Simulation summary

Calculations on P63/mmc Ti(0001) on Pm-3m YZn(100), fit 3 with r²SCAN+rVV10 yield a work of separation (WoS) of 3.43 J/m2, a shortest film–substrate distance of 2.57 Å and an interfacial contact potential of 0.301 eV. With r²SCAN+rVV10 with HSE06 band edges, we obtain for CdP2(110) (Pna21) grown on MoSe2(0001) (P63/mmc) a valence band lineup (CdP2 measured from MoSe2) of 0.346 eV and a conduction band lineup (CdP2 measured from MoSe2) of 1.06 eV. Calculations on Mo(110) (Im-3m) on a TmMg(110) (Pm-3m) substrate, fit 2 with r²SCAN+rVV10 yield a work of separation (WoS) of 3.35 J/m2, a shortest film–substrate distance of 2.75 Å and an interfacial contact potential of 0.987 eV. Calculations on Mo3Ga(110) (Pm-3n) on a Ru(10-11) (P63/mmc) substrate, fit 2 with r²SCAN+rVV10 yield a work of separation (WoS) of 5.05 J/m2, a shortest film–substrate distance of 2.29 Å and an interfacial contact potential of -1.06 eV.